Computed values

At the r2SCAN+rVV10//rev-vdW-DF2 level, Co(CO)2(NO)(a) → Co(CO)2(a) + NO(a), CoSi(100), Co/Si termination (remark: the same calculation in rev-vdW-DF2 missed its lab check; no saddle was found on the path; the slab's lower magnetic state isn't used) shows a ΔE_max of the proposed path vs. adsorbed reactant of 0.23 eV.
At the PBE0-D3(BJ)//ωB97X-D3(BJ) level, the gas-phase ion-pair dissociation e⁻ + GaFCl → GaF⁺ + Cl⁻ + e⁻ (remark: not checked against measurements) shows a reaction threshold energy from thermochemistry at 0 K of 8.92 eV.
At the PBEsol (partly with r2SCAN force constants) + T-matrix and Boltzmann transport level, the Zr_C defect in 4H-SiC (off-center Zr_C at the k site of the 4H polytype, +1 charge state with 1 unpaired electron, without free-carrier scattering, isotropic average) (remark: the same calculation in r2SCAN missed its lab check on dopants that give free carriers; the defect's scattering is probably a little low; leaves out scattering by the defect's spin or reorientation; rough, as it's largely extrapolated to long waves; from a small supercell, whose images affect the defect strongly) shows a lattice thermal conductivity κ_L (300 K, 1e21 defects/cm³) of 45.2 W/(m K).
At the optB88-vdW//rev-vdW-DF2 level, cyclo[C(CH)CCHCHCH]* on Pt(111) (remark: the same calculation in rev-vdW-DF2 missed its lab check) shows an E_form using CH4 gas and H2 gas as references of 6.65 eV.
At the r2SCAN level, the tetragonal P42/nmc phase of HfO2 with 12.5% of its cations replaced by Al, one adjacent cation plane after another along the c axis of the polar phase, and 3.12% of its O atoms removed for charge neutrality (unstrained Hf28Al4O62 supercell) (remark: not checked against measurements; the tetragonal cell is distorted, and is tetragonal only on average) shows a tr(ε_∞)/3 of 4.42.
According to r2SCAN+rVV10, a free-standing (11-20) film of 5 cation layers cut from hexagonal (P-3m1) La2O3 (indexed on a 3.9 × 3.9 × 6.1 Å cell, bare) (remark: not checked against measurements) has a layer-averaged bond length for cation layer 1 (layer 1 outermost, both faces averaged) of 2.330 Å, a layer-averaged bond length for cation layer 2 (layer 1 outermost, both faces averaged) of 2.460 Å and a layer-averaged bond length for cation layer 3 (layer 1 outermost, both faces averaged) of 2.456 Å.
According to B2GP-PLYP-D3(BJ)//ωB97X-D3(BJ), the gas-phase ion-pair formation e⁻ + Sn(NEtMe) → Sn⁻ + NEtMe⁺ (rearranged) + e⁻ (remark: not checked against measurements) has a reaction threshold energy from thermochemistry at 0 K of 6.63 eV.
At the unimolecular rate theory on ωB97M-V//PBE0-D3(BJ) level, gaseous SiI3OCH(CH3)2 (10 Pa in 100 Pa N2) (remark: this method missed its lab check on main-group rates) shows a log10 k_uni (k_uni in s⁻¹, summed over all one-step decomposition channels) at 100 °C of -16.5, a log10 k_uni (k_uni in s⁻¹, summed over all one-step decomposition channels) at 200 °C of -10.0, a log10 k_uni (k_uni in s⁻¹, summed over all one-step decomposition channels) at 300 °C of -5.8, a log10 k_uni (k_uni in s⁻¹, summed over all one-step decomposition channels) at 400 °C of -2.8 and a decomposition temperature at a total one-step unimolecular rate of 0.01 s⁻¹ of 430 °C.
According to transition-state theory on rev-vdW-DF2//r2SCAN+rVV10, the reaction [C4H9S]* + TaCl5 → Cl* + [C4H9S]TaCl4* at a full inhibitor layer of butanethiol (bound by BuSH → C4H9S* + ½ H2; 5.9 per nm²), less one molecule per cell, on bare Mo(110) (1.54 nm² cell, gas at 10 Pa) (remark: not checked against measurements; from a constrained structure, not a true saddle; its electronic state is in doubt; the adsorbed precursor is ionized, so this holds only at about one per cell; the top may be a constrained point on the way into the layer; with estimated vibrations) has an Arrhenius activation energy referenced to the adsorbed state at 400 °C of 1.43 eV and a log10 of the surface reaction rate constant relative to the adsorbed state, k in s⁻¹, T = 400 °C of 1.9.
At the transition-state theory on optB88-vdW//r2SCAN+rVV10 level, bis(ethylcyclopentadienyl)ruthenium adsorbed on a full inhibitor layer of butylphosphonic acid (bound by BuPO3H2 → PC4H10O3* + ½ H2; 5.4 per nm²), less one molecule per cell, on bare Cu(111) (1.48 nm² cell) (remark: not checked against measurements; the reference layer relaxed to a lower form; with estimated vibrations) shows a log10 of the molecular desorption rate constant in s⁻¹ at 150 °C of 11.3 and a log10 of the molecular desorption rate constant in s⁻¹ at 250 °C of 12.7.
According to rev-vdW-DF2, CH3O adsorbed on Ru(10-11) (remark: this method missed its lab check) has a ΔE_f (vs. CH4(g), H2O(g), H2(g)) of 0.07 eV.
At the ωB97M-V/SMD//B3LYP-D4 with 12 explicit outer waters plus a DLPNO-CCSD(T) correction found without them level, 1:1 complex formation in water (NbF4(OH)(H2O) + HF ⇄ NbF5(H2O)2) (remark: not checked against measurements, and ωB97M-V/SMD's mean absolute error on binding constants is 1.8 log units; a species often fell apart among outer waters) shows a log10(K_eq) at T = 25 °C of -0.2.
At the scalar-relativistic r2SCAN level, a two-atom system of uncharged O and Zn in free space (lowest state found, a positive value means Zn is the positive end of the dipole) shows a dipole moment with the atoms 0.9 Å apart of -0.20 D, a dipole moment with the atoms 1 Å apart of 0.92 D, a dipole moment with the atoms 1.1 Å apart of 2.02 D, a dipole moment with the atoms 1.2 Å apart of 2.98 D, a dipole moment with the atoms 1.3 Å apart of 3.75 D and a dipole moment with the atoms 1.4 Å apart of 4.35 D.
At the ωB97X-D3(BJ) level, a ligand-transfer intermediate in the gas-phase reaction TaF5 + BCl3 → TaClF4 + BCl2F (S = 0, new bonds formed and old bonds not yet broken) shows a B–F separation for the bond created by the reaction of 1.47 Å and a bond order (Mayer) of the B–F bond formed on going from reactants to products of 0.76.
According to HISS, a Tc dopant on a Ga site in monoclinic Ga2O3 (Ga sublattice position coordinated by 6 O atoms, mean separation 2.00 Å, total spin magnetization 1 μB (charge state +3), 2 μB (charge state +2), metastable state of the +3 defect) (remark: such values missed their lab check) has a photoluminescence linewidth at 0 K for recombination of a conduction-band electron with the defect in charge state +3 of 0.54 eV.
According to HSE06 on r2SCAN+rVV10 geometries, Sr in place of Zr at the 180° domain wall on (010) in polar orthorhombic (Pca21) ZrO2 (with the tetragonal pattern kept and the polar layers in register, charge -2, defect at (0, 0, 0) of the non-polar parent's cell, one defect per 54 Å² of wall) (remark: not checked against measurements; the periodic cell distorts the wall's potential step; the wall slides freely from some places; uncorrected for its images' field, which can attract the wall) has a defect–domain-wall binding energy (positive = attractive) of 0.204 eV.